Calculations on Al5InAs3Sb3 (P3m1) (ε_biax = -1.5% in the (11-20) plane) with PET-OMAD-S (machine-learned potential) yield a lowest zone-center optical phonon frequency (negative if imaginary) of 30.83 cm-1. With r2SCANh, we obtain for EuOH (R-3m) a mean atomic volume of 13.5 Å³/atom. Calculations on HgIn2Se4 (I-4) with DFT (PBEsol) yield a lattice constant a of 5.852 Å, a unit cell dimension c of 11.55 Å, a mass density of 6.264 g/cm3, an average nearest-neighbor distance of 2.615 Å and a mean interatomic distance between indium and its 4 nearest neighbouring atoms of 2.609 Å. When it is measured, a = 5.77 Å (tetragonal) and the density is 6.3 g/cm³ (defect chalcopyrite). With DFT (PBEsol), we obtain for NiCdC2O6 (R-3) (ε_biax = +1% in the (0001) plane) a mean atomic volume of 10.1 Å³/atom. With SevenNet-0 (machine-learned potential), we obtain for RhCoTa (C2/m) a highest zone-center phonon frequency of the computed cell of 198.4 cm-1 and a mixing energy relative to TaRh2 and TaCo2 in the C2/m structure of 28.61 meV per atom. With RPA@r2SCAN, we obtain for SnAgAu2 (P4/mmm) an E_f of -0.04 eV per atom. Calculations on SnBi2O5 (Cmc2_1) with DFT-LDA yield a calculated Eg of 1.67 eV. Calculations on SnBe2GeP4 (I-4) with HSE06 hybrid DFT yield an E_f of -0.31 eV per atom. Calculations on Si3GeC6 (Cm) ((100) plane strained biaxially by +1.5%, remaining dimensions unchanged) with PET-MAD-S 1.6 (machine-learned potential) (remark: without LO-TO splitting) yield a highest Γ-point phonon frequency of 957 cm-1. With r2SCAN meta-GGA, we obtain for Cu3ScAl2O6 (C2/m) a mean atomic volume of 10.8 Å³/atom. With DFT-LDA, we obtain for KSeO2H (P2_1/m) (remark: doubtful: it includes the strain energy of another functional's geometry) an E_f of -1.11 eV per atom. With HSE12s+SOC, we obtain for Nb4VCN4 (P-6m2) a calculated Eg of 0.00 eV. With HSE06 hybrid DFT, we obtain for TiSe (P6_3/mmc) (+0.5% [0001] uniaxial strain) a density of electronic states g(E) within roughly 0.2 eV on either side of the Fermi level of 0.345 states/eV per atom, an average electron speed at the Fermi level of 3.068 10⁵ m/s, an E_strain of 0.230 meV per atom and a uniaxial stress (tension positive) of 1.135 GPa. Calculations on Mn2AlB2 MAB phase (Cmmm) with PBEsol+SOC yield a net magnetization of 0.16 μ_B/atom. Calculations on C11b MoGe2 (+1.6% [001] uniaxial strain) with r2SCAN meta-GGA yield a density of electronic states g(E) within roughly 0.2 eV on either side of the Fermi level of 0.193 states/eV per atom, an average electron speed at the Fermi level of 4.128 10⁵ m/s, an E_strain of 4.045 meV per atom and a uniaxial stress (tension positive) of 5.016 GPa. Calculations on CuIrBa2 (R3m) (ε_biax = -0.75% in the (0001) plane) with DFT (PBEsol) yield a lowest zone-center optical phonon frequency (negative if imaginary) of 58.75 cm-1.